Simulation summary

We ran DFT-PBEsol on the (100) surface of CaPt3P in I4mm (8.0 Å film) and found that its near-Fermi-level density of states (DOS, window half-width ≈ 0.2 eV) is 0.388 states/eV per atom.
We ran DFT-HSE06 on Sc4Au3In(11-20) in R-3m, No. 166 (12.0 Å film) and found that its near-Fermi-level density of states (DOS, window half-width ≈ 0.2 eV) is 0.566 states/eV per atom.
We ran r2SCAN+SOC on Sc3RhAu2 in P4/mmm, No. 123 (remark: doubtful) and found that its near-Fermi-level density of states (DOS, window half-width ≈ 0.2 eV) is 0.657 states/eV per atom.
When Hf5Te4 in I4/m is calculated with HSEsol, the near-Fermi-level density of states (DOS, window half-width ≈ 0.2 eV) is 0.492 states/eV per atom.
When CaY2Au3 in P4/mmm, No. 123 is calculated with TM, the near-Fermi-level density of states (DOS, window half-width ≈ 0.2 eV) is 0.678 states/eV per atom.
We ran DFT (LDA) on a two-dimensional (2D) nanosheet of h-ditungsten trinitride (1 layer) and found that its near-Fermi-level density of states (DOS, window half-width ≈ 0.2 eV) is 0.429 states/eV per atom.
We ran rMS-RPBEl on Cs2IrCl4Br2(1 0 1) in I4/mmm, No. 139 (11.9 Å film) and found that its near-Fermi-level density of states (DOS, window half-width ≈ 0.2 eV) is 0.820 states/eV per atom, its spin polarisation in the vicinity of the Fermi level is -92.45 % and its maximum site-projected spin moment is 0.628 μ_B.
When the (110) surface of Mg2Zn3Al2 in C2/m (11.1 Å film) is calculated with WC, the near-Fermi-level density of states (DOS, window half-width ≈ 0.2 eV) is 0.354 states/eV per atom.
We ran PBEsol+SOC on L12 uranium trialuminide(1 1 1) (12.2 Å film) (remark: not the ground state; doubtful) and found that its near-Fermi-level density of states (DOS, window half-width ≈ 0.2 eV) is 1.823 states/eV per atom, its maximum site-projected spin moment is 1.804 μ_B and its maximum absolute local orbital moment is 2.371 μ_B.
We ran MS-PBEl on InSn3Bi in P21/m, No. 11 and found that its near-Fermi-level density of states (DOS, window half-width ≈ 0.2 eV) is 0.509 states/eV per atom.
When ScNi(1 1 0) in Pm-3m, No. 221 (4.4 Å film) is calculated with DFT-r2SCAN, the near-Fermi-level density of states (DOS, window half-width ≈ 0.2 eV) is 0.753 states/eV per atom.
When Sc5Co4Ga(1 1 0) in P4/mmm, No. 123 (4.4 Å film) is calculated with HSEsol, the near-Fermi-level density of states (DOS, window half-width ≈ 0.2 eV) is 0.449 states/eV per atom, the spin polarisation in the vicinity of the Fermi level is -36.30 % and the maximum site-projected spin moment is 1.756 μ_B.
We ran DFT-PBEsol on Cu7In6(10-11) in R-3m, No. 166 (13.3 Å film) and found that its near-Fermi-level density of states (DOS, window half-width ≈ 0.2 eV) is 0.312 states/eV per atom.
We ran DFT-PBEsol on the (11-20) surface of Sc2C (discandium carbide) in P-3m1, No. 164 (11.5 Å film) and found that its near-Fermi-level density of states (DOS, window half-width ≈ 0.2 eV) is 0.855 states/eV per atom.
When Ti3Ni3GeSi2(10-10) in P-62m, No. 189 (15.8 Å film) is calculated with DFT-PBEsol, the near-Fermi-level density of states (DOS, window half-width ≈ 0.2 eV) is 0.750 states/eV per atom.
We ran DFT-r2SCAN on Sc3Ir2Sn in P4/mmm, No. 123 and found that its near-Fermi-level density of states (DOS, window half-width ≈ 0.2 eV) is 0.360 states/eV per atom.